DFT results

FePdNi$_3$ [#63]
functional: PET-OMat-S (machine-learned potential)
remark: without LO-TO splitting
highest-frequency Γ mode without LO–TO splitting: 261 cm-1

C$_8$H$_2$Cl$_4$O$_4$ [#12], on the lattice of C8H2Br4O4
functional: SevenNet-0+D3(BJ) (machine-learned potential)
remark: without LO-TO splitting
highest-frequency Γ mode without LO–TO splitting: 2306 cm-1

TiTaNb [#156]
functional: r²SCAN
remark: without LO-TO splitting
highest-frequency Γ mode without LO–TO splitting: 166 cm-1

PdSi$_3$ [#59]
functional: PET-OMat-S (machine-learned potential)
remark: without LO-TO splitting
highest-frequency Γ mode without LO–TO splitting: 393 cm-1